Calculated properties

Task: estimate the DFT-PBE result for Sc2InN3 (Immm).
Answer: low-frequency dielectric constant 49.1

Q: What does DFT-PBE give for defect chalcopyrite cadmium gallium telluride (remark: doubtful)?
A: The low-frequency dielectric constant is 13.1.

Q: What does DFT-PBEsol give for aluminium niobate (Pbcn) ((001) biaxial strain, ε = -2.4%)?
A: The low-frequency dielectric constant is 61.8.
In the lab, unstrained AlNbO4 (C2/m) shows a static permittivity of 12 (ceramic, microwave frequency).

Q: What does DFT-PBEsol give for ScInN₂ (R3̄m)?
A: The low-frequency dielectric constant is 42.6.

Q: What does DFT-PBEsol give for NbNO₅ (P4/nmm)?
A: The low-frequency dielectric constant is 38.2.

Task: estimate the BLYP result for ZrTiCo₂Bi₂ (P4̄m2) (remark: doubtful).
Answer: low-frequency dielectric constant 37.9

Task: estimate the DFT-PBEsol result for double perovskite Na₂LiAlH₆ (-1% axial strain in the [110] direction).
Answer: low-frequency dielectric constant 11.7

Q: What does DFT-PBE give for double perovskite barium yttrium tantalate (Fm3̄m) (+1% axial strain in the [110] direction)?
A: The low-frequency dielectric constant is 64.8.
Experiment gives unstrained Ba2YTaO6 (Fm-3m) a static permittivity of 37.3 (ceramic, microwave frequency).

Task: estimate the DFT-PBEsol result for SnSi₃O₈ (C2/m).
Answer: low-frequency dielectric constant 13.8

Task: estimate the DFT-PBEsol result for Sn₂BiNbO₆ (Amm2).
Answer: low-frequency dielectric constant 41.7

Task: estimate the DFT-PBEsol result for calcium nitride hydride (P3̄m1) (-3% axial strain in the [0001] direction).
Answer: low-frequency dielectric constant 15.9

Q: What does DFT-PBEsol give for cesium silver indium chloride double perovskite (+1% axial strain in the [111] direction) (remark: doubtful)?
A: The low-frequency dielectric constant is 10.0.

Task: estimate the DFT-PBEsol result for YScInN₃ (P3m1) ((101̄0) biaxial strain, ε∥ = +1.6%, ε⊥ = 0).
Answer: low-frequency dielectric constant 55.0

Task: estimate the DFT-PBE result for HfSiC₂ (P3m1) (remark: doubtful).
Answer: low-frequency dielectric constant 18.4

Q: What does DFT-PBEsol give for CoAlO₃ (R3̄) (remark: doubtful)?
A: The low-frequency dielectric constant is 12.6.

Q: What does DFT-PBEsol give for zinc-blende tin carbide (remark: doubtful)?
A: The low-frequency dielectric constant is 14.2.